formula & symmetry & system & theory & remark & result \\
\hline
Ti$_{4}$CoAl$_{3}$ & Cm & $\mathrm{Pt_{Co}}$ defect, 1 in 5 & vdW-DF-C09 & doubtful: it includes the strain energy of another functional's geometry & substitution energy -1.28 eV \\
NiAl$_{2}$O$_{4}$ & I4$_{1}$/amd & $\mathrm{Hf_{Ni}}$ defect, 1 in 4 & GGA-PBEsol & doubtful & substitution energy -4.94 eV \\
(110) TaPt$_{4}$ surface & I4/m & 13.3 Å film & r²SCAN+SOC & - & density of states within about 0.2 eV of the Fermi level 0.869 states/eV per atom \\
LaY$_{3}$O$_{6}$ & R3 & $\mathrm{V_{Y}}^{×}$ defect (site 3 of 3), 70-atom cell & r²SCAN & - & net spin moment of the cell 3 μB; largest spin moment on one atom 0.623 μB \\